Computed values

Rh(EtCp)(COD)/purge/H2/purge recipe for thermal ALD of Rh on Rh(111), doses: 10 Pa for 2 s then 100 Pa for 10 s, with 5 s purges, cod: 1,5-cyclooctadiene by a mean-field microkinetic model on optB88-vdW//rev-vdW-DF2 (worse than guessing on published processes) (remark: this model missed its lab check; the model has no sink for the precursor's carbon, so any that stays limits growth; no growth of Rh; that may be false, as this functional puts deposition too far uphill; not yet steady) => net Rh growth per cycle (100 °C) 0.00 atoms/nm²